TiCu in Pnma, (100) surface, 5.2 Å film by DFT-PBE -> calculated band gap 0.0 eV
rock-salt PbTe, (110) face, t_film = 9.3 Å by WC -> calculated band gap 0.9 eV; vs lab value: bulk PbTe (Fm-3m): band gap = 0.31 eV (direct)
ordered La5Sn3I0.5Cl0.5 in P-31m, No. 162 by DFT-r2SCAN -> calculated band gap 0.0 eV
YCuOTe in P3m1, No. 156 by DFT-PBE -> calculated band gap 0.0 eV
TiO2 in Pnma, (010) surface, 7.4 Å film by DFT-HSE06 -> calculated band gap 5.0 eV; vs lab value: bulk TiO2 (phase not stated): band gap = 3.2 eV (bulk)
zinc-blende InSb in F-43m, No. 216, (110) face, t_film = 9.3 Å by DFT-r2SCAN -> calculated band gap 1.0 eV; vs lab value: bulk InSb (zincblende, F-43m): band gap = 0.18 eV (298 K)
diamond-cubic Ge in Fd-3m, No. 227, (001) face, 5.7 Å film with H-terminated surfaces by revPBE+D3(BJ) -> calculated band gap 2.0 eV
RbAuS in Cmcm, No. 63 by DFT-r2SCAN -> calculated band gap 2.3 eV